DFT results

a freestanding polar orthorhombic (Pmn2_1) HfO2 (110) slab with 5 cation layers (indices based on a 3.4 × 5.1 × 3.8 Å unit cell, F substituted for 2 O per 47 Å² on each face, 2 F per O removed) was studied in r2SCAN+rVV10 (remark: not checked against measurements), where its effective co-ordination number of cation layer 1, counting inwards from each face and averaging the two equals 5.9, its effective co-ordination number of cation layer 2, counting inwards from each face and averaging the two equals 6.6 and its effective co-ordination number of cation layer 3, counting inwards from each face and averaging the two equals 6.7. a free-standing (010) film of 6 cation layers cut from polar orthorhombic (Pca21) ZrO2 (polar axis c, with 2 HCl taken up on each face per 27 Å² cell) was studied in r2SCAN+rVV10 (remark: not checked against measurements), where its effective co-ordination number of cation layer 1, counting inwards from each face and averaging the two equals 6.7, its effective co-ordination number of cation layer 2, counting inwards from each face and averaging the two equals 6.8 and its effective co-ordination number of cation layer 3, counting inwards from each face and averaging the two equals 6.8.